Calculated properties

tetragonal NbZrCN in P4/mmm, external pressure of 12 GPa; DFT (PBEsol); atomic volume 11.0 Å³ per atom
monoclinic I2O5 in P2_1/c; DFT (PBEsol); atomic volume 15.1 Å³ per atom